DFT results

According to optB88-vdW//rev-vdW-DF2, the dissociation of adsorbed cyclo[CH(O)CHCHCHCH] into adsorbed Cp and O on Mo(110) (remark: not checked against measurements) has a reaction energy at infinite separation of the adsorbed species of -1.65 eV.

At the r²SCAN ΔSCF on r²SCAN+rVV10 geometries level, a surface Ru atom (bonded to 9 Ru, and to C and O of the adsorbate; 0.1 Å above the adsorbate-free surface's top heavy atom) beside intact adsorbed butanal on bare (0001)-oriented ruthenium surface (coverage 0.99 per nm²) (remark: its lab check passed, but had no case like this) shows a Ru 3d5/2 binding energy (referenced to the Fermi level, calibrated to one measured line) of 279.77 eV, a ruthenium 3d5/2 core-electron binding energy shift (ΔCEBE) from the same level in the substrate of -0.22 eV, a ΔBE_initial(Ru 3d5/2) vs. substrate peak of -0.17 eV and a relaxation contribution to the Ru 3d5/2 chemical shift with respect to the substrate peak of -0.05 eV.

According to GGA-PBEsol, migration of the O interstitial in wurtzite aluminum nitride (#186) (path: the lowest for long-range travel, charge 0) (remark: not checked against measurements) has a diffusion energy barrier of 1.59 eV, a migration volume ΔVm = ∂Em/∂P of 0.9 Å^3, a dE_m/dε for in-plane biaxial strain, (001) plane (ε > 0 in tension) of -122 meV/%, a lower limit over orientations of the slope of hopping barrier versus tensile strain, uniaxial loading along [100] of -63 meV/% and an upper limit over orientations of the slope of hopping barrier versus tensile strain, uniaxial loading along [100] of -2 meV/%.

At the optB88-vdW//rev-vdW-DF2 level, Ti(NH3)Cp2 adsorbed on N/Ti-terminated TiN(100) (remark: the same calculation in rev-vdW-DF2 missed its lab check) shows a formation energy ΔEf with respect to solid titanium and gaseous CH4, NH3 and H2 of 8.63 eV.

At the B2GP-PLYP-D3(BJ)//ωB97X-D3(BJ) level, the gas-phase ion-pair formation e⁻ + Ta(allyl)Cl4 → Ta(allyl)Cl3⁺ + Cl⁻ + e⁻ (remark: not checked against measurements) shows a thermochemical threshold Eth(0 K) of 6.81 eV.

At the r²SCAN+rVV10 level, the reaction SiHCl2* → SiHCl* + Cl* (decomposition of an adsorbed fragment; the group's Cl moves to a surface Si atom that is three or more bonds from its site, and its Si atom bonds to a surface Si atom that is two bonds from its site) at the two atoms of one dimer (Si-SiHCl2 and Si-H) on otherwise adsorbate-free Si(001)-(2×1) (2.36 nm² cell) (remark: not checked against measurements; a state with two lone dangling bonds may have a lower, spin-polarized form) shows a ΔrE of -0.69 eV.

At the B2GP-PLYP-D3(BJ)//ωB97X-D3(BJ) level, the gas-phase dissociative electron attachment e⁻ + WFCl5 → WFCl4 + Cl⁻ (remark: not checked against measurements) shows a thermochemical threshold Eth(0 K) of -1.11 eV.

According to PBEsol ΔSCF on r²SCAN+rVV10 geometries, a Hf atom (in a molecule with no bond to the surface; bonded to O and 11 C) of intact adsorbed Hf(MeCp)2Me(OMe) on α-cristobalite SiO2(101) with 4.9 Q³ silanols/nm² (coverage 0.61 per nm²) (remark: its lab check passed, but had no case like this; its calibration, in a metal, may not carry over; less sure for a transition metal in a compound) has a Hf 4f7/2 core-electron binding energy (CEBE) from the adsorbate-free substrate's vacuum level on a scale anchored to one measured line of 20.93 eV.

At the DD-RSH-CAM level, Ta-site Pt (Pt_Ta) in B-tantala (remark: spin-orbit coupling matters here, and is left out; less sure for a partly filled d or f shell; a charge may not be stable) shows a double donor level (2+/+) above Ev of 1.54 eV, a double donor level (2+/+) below Ec of 4.11 eV, a donor level (+/0) above Ev of 1.76 eV and a donor level (+/0) below Ec of 3.89 eV.

At the r²SCAN+rVV10 level, monoclinic (P21/c) HfO2 with Be on 3.12% of the cation sites and compensating vacancies on 1.56% of the O sites (clamped to the polar phase's (001) plane at 0% biaxial strain, in its own lowest orientation, one quasi-random Hf31BeO63 cell) (remark: not checked against measurements) shows a shortest cell edge in the pseudocubic setting of 5.032 Å, an intermediate axis length of the pseudocubic unit cell of 5.232 Å and a pseudocubic long-axis length of 5.243 Å.

At the PBEsol on HSE06 geometries level, interstitial H (charge +1; 1.3 Å into the amorphous SiO2 from the Si/SiO2 interface at the channel's upper face; nearest its centre are H at 0.0 Å, Si at 1.5 Å and O at 2.5 Å) in a stack of HfO2 on SiO2/Si(001) (remark: atoms' shifts narrowly missed their lab check; one small model of the interface) shows a change in O 1s binding energy on introducing the defect (initial-state model, single atom, higher in value of 2 kinds of site 3.4 Å from the defect centre) of 0.19 eV, an initial-state Si 2p core-electron binding energy shift (ΔCEBE) induced by the defect on one atom lying 3.5 Å from its centre, the 3rd of 3 classes at that radius from highest to lowest value of 0.01 eV, a defect-induced initial-state Si 2p binding-energy shift for one atom 3.5 Å from the defect center (2nd highest value among 3 site types at that distance) of 0.10 eV and a defect-induced initial-state Si 2p binding-energy shift for one atom 3.5 Å from the defect center (highest value among 3 site types at that distance) of 0.21 eV.

At the r²SCAN ΔSCF on r²SCAN+rVV10 geometries level, a Si atom (bonded to 2 H and 2 N, and to 2 Ru of the surface) of intact adsorbed SiH2(NMe2)2 on bare, unpassivated (110) RuAl (coverage 1.00 per nm²) (remark: its lab check passed, but had no case like this; at best metastable, as a reacted form is lower) shows a Si 2p3/2 binding energy (referenced to the Fermi level, calibrated to one measured line) of 99.99 eV.

At the r²SCAN+rVV10 level, a Pca2_1 Hf0.5Zr0.5O2 (110) slab in vacuum (8 cation layers) (polar axis c, Hf and Zr in alternate planes, at +3% biaxial strain, bare) (remark: not checked against measurements; the k-mesh can miss a band edge) shows an electron affinity (EA) based on the bulk conduction band edge, averaged over the top and bottom surfaces of 1.67 eV.

At the ωB97X-D3(BJ) level, the gas-phase reaction CH3C(O)OH + cyclo[OSiH2OSiH2OSiH2OSiH2] → CH3C(O)OSiH2OSiH2OSiH2OSiH2OH (second reactant: a molecular model of a siloxane ring of four Si; surface modeled: silica) shows a ΔSr(T = 298 K, P = 1 bar) of -159.9 J/(mol K) and a ZPE correction to ΔH_rxn of 2.9 kJ mol⁻¹.

According to transition-state theory on rev-vdW-DF2//r²SCAN+rVV10 (no better than guessing on published processes), the initial uptake of tetrakis(tert-butoxo)hafnium after the inhibitor (dimethylamino)trimethylsilane (100 Pa; a layer with a one-molecule gap in each cell wherever it stays) on clean W(110) vs. a-Si3N4 bearing 4.3 NH2/nm² and 4.3 NH/nm² (precursor at 10 Pa) (remark: this method missed its lab check on sticking probabilities; first steps on ideal surfaces, not a film's selectivity; one patch of a glass that a learned potential made; the slab has a lower form; this approach missed its lab check on selectivity; uptake on W(110) is rough) has a log10 of the uptake selectivity for W(110) over Si3N4 (ratio of rates) at 150 °C of -0.9, a log10 of the uptake selectivity for W(110) over Si3N4 (ratio of rates) at 250 °C of -0.8 and a log10 of the uptake selectivity for W(110) over Si3N4 (ratio of rates) at 350 °C of -0.7.

According to r²SCAN with a full core hole, an O atom (neighbours Zn at 2.02 Å (which has 5 O), In at 2.09 Å (4 O), In at 2.32 Å (5 O), In at 2.33 Å (5 O); 2.53 Å from the defect) at an O vacancy (charge +2; the missing O was bonded to 1 In, 1 Ga and 1 Zn; nearest metals Zn at 2.1 Å, Ga at 2.4 Å, In at 2.5 Å, In at 3.0 Å and Zn at 3.0 Å) in amorphous multicomponent oxide with In, Ga and Zn cations in a mole ratio of 4:2:3 (1 eV broadening, energy scale calibrated to ZnO's measured peak) (remark: such values missed their lab check; a learned potential made the glass) has a leading-edge position of the O K-edge XAS at σ_abs = 0.25 Mb of 530.77 eV, a centroid energy of the O K-edge absorption spectrum between 528 and 548 eV of 538.16 eV, an O K-edge NEXAFS peak position (1st of 4) of 533.4 eV, an O K-edge photoabsorption peak location (no. 2 of 4) of 537.4 eV, an O K-edge XAS peak energy E_peak (3rd of 4) of 542.4 eV and an O K-edge XANES peak energy (peak 4 of 4) of 546.4 eV.

At the ωB97M-V//ωB97X-D3(BJ) level, the gas-phase dissociation TaF5(NCMe)⁻ → TaF5⁻ + MeCN (NCMe: acetonitrile) (remark: not checked against measurements) shows a D(0 K) of 0.87 eV.

At the r²SCAN level, a Zn atom (bonded to 4 O; 3.55 Å from the defect) at interstitial H (charge +1; as a hydroxyl; nearest metals In at 2.6 Å, In at 2.6 Å, Zn at 2.7 Å, Zn at 2.8 Å and Zn at 3.0 Å) in a-InZnO (In:Zn = 2:1) (remark: such values missed their lab check; a learned potential made the glass; includes a lasting rearrangement of the glass) shows a ⁶⁷Zn quadrupole coupling C_Q (eQV_zz/h) of -28.5 MHz and an asymmetry parameter η of the electric field gradient tensor of 0.37.

According to optB88-vdW//rev-vdW-DF2, CH3CH2CH2 adsorbed on Ni-terminated δ-Ni2Si(100) (axes b < a < c) (remark: the same calculation in rev-vdW-DF2 missed its lab check) has a formation energy with CH4(g) and H2(g) as reference states of 1.44 eV.

According to LDA, antipolar orthorhombic (Pbca) ZrO2 with Y on 6.25% of the cation sites and Ta on 6.25% of the cation sites (stress-free, one quasi-random Zr28Y2Ta2O64 cell) (remark: not checked against measurements) has a calculated band gap Eg (counting any defect levels) of 3.63 eV.

According to transition-state theory on ωB97M-V//r²SCAN+rVV10, the reaction N-H* + MoO2(acac)2 → N-MoO2(acac)* + Hacac (MoO2(acac)2 = bis(acetylacetonato)dioxomolybdenum) at a full inhibitor layer of acetylacetone (enol) (bound by Hacac + NH2* → C5H7O2* + NH3; 3.4 per nm²), less one molecule per cell, on a-Si3N4 with an areal density of 4.3 per nm² for NH2 and 4.3 per nm² for NH (1.16 nm² cell, gas at 10 Pa) (remark: not checked against measurements; its edge-sharing tetrahedra may be unusually reactive; one patch of a glass that a learned potential made; the slab has a lower form; with estimated vibrations) has a log10 kr (reverse reaction, kr in s⁻¹) at 250 °C of 1.6 and a log10 of the reactive sticking probability at 250 °C of -17.3.

According to r²SCAN, a hydroxyl's H at an O vacancy holding two H (charge +2) in amorphous multicomponent oxide with In, Ga and Zn cations in a mole ratio of 5:1:6 (remark: such values missed their lab check, which had only other elements; a learned potential made the glass; some sites include a lasting rearrangement of the glass) has a ²H nuclear quadrupole coupling constant C_Q (mean absolute value, 4 sites) of 0.155 MHz, a ²H C_Q magnitude (min. of 4 sites) of 0.113 MHz, a max abs(C_Q) for ²H over 4 sites of 0.180 MHz and a 1σ spread in the magnitude of C_Q(²H) across 4 sites of 0.030 MHz.

According to rev-vdW-DF2, atomic N adsorbate/Rh(111) system has a net Bader charge of the adsorbate of -0.68 e, an adsorbate-induced work function change, one adsorbate per 1.01 nm² of 0.07 eV and a highest unscaled harmonic adsorbate frequency ω_max of 517 cm-1.

At the r²SCAN+rVV10 level, Pca2₁ Hf0.5Zr0.5O2 with 6.25% Sc on cation sites, compensated by vacancies on 1.56% of O sites ((111) film at 0% biaxial strain, one quasi-random Hf15Zr15Sc2O63 cell, single domain, axis 1 the long one and 3 along the polarization as counted from fluorite) shows a clamped-ion term e33^(0) of 0.61 C/m², an e33 (internal-strain contribution) of -1.85 C/m² and a clamped-ion elastic modulus C33 of 434 GPa.

According to r²SCAN, a Ga atom (bonded to 4 O; 3.43 Å from the defect) at an O vacancy (charge +2; the missing O was bonded to 3 Ga; nearest metals Ga at 2.2 Å, Ga at 2.4 Å, Ga at 2.7 Å, Ga at 3.4 Å and Ga at 3.5 Å) in amorphous-phase Ga2O3 (remark: not checked against measurements; a learned potential made the glass; without the cell's charged background, about 0.2 eV higher per unit of positive charge; with the core hole its sign may differ) has an initial-state gallium 1s core-electron binding energy minus its mean value in the film without defects of 0.07 eV and a Ga 1s BE shift (initial state only, same atom, defective minus pristine) of 0.13 eV.

According to r²SCAN+rVV10, Pca2₁ HfO2 with 12.5% Sc on cation sites, compensated by vacancies on 3.12% of O sites ((111) film at 0% biaxial strain, one quasi-random Hf28Sc4O62 cell, single domain, axis 1 the long one and 3 along the polarization as counted from fluorite) (remark: not checked against measurements) has an elastic stiffness coefficient c11 (Voigt notation) of 380 GPa, an elastic stiffness coefficient c22 (Voigt notation) of 399 GPa, an elastic stiffness coefficient c33 (Voigt notation) of 398 GPa, an elastic stiffness coefficient c23 (Voigt notation) of 131 GPa, an elastic stiffness coefficient c13 (Voigt notation) of 114 GPa and an elastic stiffness coefficient c12 (Voigt notation) of 149 GPa.

According to B2GP-PLYP-D3(BJ)//ωB97X-D3(BJ), the process SiOClBr(g) + e⁻ → SiClBr(g) + O⁺(g) + 2e⁻ (remark: not checked against measurements) has a thermochemical threshold Eth(0 K) of 19.11 eV.

According to r²SCAN, an O atom (bonded to 1 In and 2 Ga; 2.84 Å from the defect) at an O vacancy holding one H (charge -1; as H on metal; the missing O was bonded to 3 In and 1 Ga; nearest metals Ga at 1.3 Å, In at 1.7 Å, In at 2.6 Å, In at 2.6 Å and In at 3.7 Å) in a-InGaO (In:Ga = 3:1) (remark: not checked against measurements; a learned potential made the glass; metals trap two of the electrons, and in HSE06 such forms are almost never as stable as charge +1; without the cell's charged background, about 0.2 eV higher per unit of positive charge; with the core hole its sign may differ) has an initial-state oxygen 1s core-electron binding energy minus its mean value in the film without defects of 0.28 eV and an O 1s BE shift (initial state only, same atom, defective minus pristine) of -0.06 eV.

At the GGA-PBEsol level, Ag migration by the vacancy mechanism in W (Im-3m) (path: the lowest for long-range travel, on W's site, paired with a vacancy of W) (remark: this method missed its lab check) shows an Em(ΔV/V0 = -1.5%, hydrostatic strain) of 1.787 eV, an Em(ΔV/V0 = +1.5%, hydrostatic strain) of 1.738 eV, an Em at -2% biaxial (110) in-plane strain, most favourable orientation of 1.679 eV, an activation energy for migration in the most favorable orientation, uniaxially stressed along [100] to -1% strain of 1.763 eV and an activation energy for migration in the most favorable orientation, uniaxially stressed along [100] to +1% strain of 1.749 eV.

According to LDA, calcium and zirconium co-doped zinc blende GaN, 25 at.% Ca and 25 at.% Zr on the cation sublattice (stress-free, one quasi-random Ga24Ca12Zr12N48 cell) (remark: not checked against measurements) has an a-axis length of 4.751 Å.

At the PBEsol ΔSCF on r²SCAN+rVV10 geometries level, a Pd atom (bonded to 4 O) of gaseous bis(hexafluoroacetylacetonato)palladium (Pd(hfac)2) (isolated molecule) (remark: its lab check passed, but lacked some of these elements; functionals disagree widely; less sure for a transition metal in a compound) shows a core-level Pd 3d5/2 binding-energy shift (relative to Pd bonded to 8 C in gaseous PdCp(allyl)) of 1.54 eV.

According to PBEsol ΔSCF on r²SCAN geometries, N on O's site next to a vacancy of In in InGaZnO4 (P2/m) (Ga and Zn ordered in rows, charge +2, on the In site with 6 O at 2.15 to 2.21 Å and the O site with 1 Ga at 1.94 Å and 3 In at 2.21 to 2.23 Å, atom: In with 6 O at 2.10 to 2.45 Å, 2.3 Å from the defect) (remark: such values missed their lab check, which had only other elements) has an indium 3d core-electron binding energy minus its value at the same site in the defect-free lattice of 1.13 eV and an In 3d BE shift referenced to the mean over In sites in the pristine host of 1.11 eV.